- In4Se3S (space group Pm): HSE06+D3(BJ) average volume per atom 28 Å³ per atom